## β-H$_{2}$CoO$_{2}$, (0001) biaxial strain, ε = -0.5%
DFT (r2SCAN) results
remark: doubtful: the average over energy may be far from the value at the Fermi level itself, and can even change the other way
D(E) averaged from about 0.2 eV below to about 0.2 eV above E$_{F}$: 1.007 states/eV per atom